* MgZr₂Cu(102) (P4mm): r2SCAN surface energy 1.53 J/m2
* AgBe₁₆Sn₁₅As₃₂(110) (P4̄): r2SCAN surface energy 0.80 J/m2
* Ca₂BiF₂(101) (I4/mmm): r2SCAN surface energy 0.53 J/m2
* Ta5P6 (P63/mcm), (0001) surface: r2SCAN surface energy 1.29 J/m2
* Bi₁₂GaO₂₀(111) (I23): r2SCAN surface energy 0.58 J/m2
* Bi₂WO₆(131) (Aea2): r2SCAN surface energy 0.61 J/m2
* Na₂TlGdCl₆(011̄2) (R3̄): r2SCAN surface energy 0.20 J/m2
* BaAl₂Sb₂O₇(011̄2) (R32): r²SCAN+rVV10 surface energy 1.01 J/m2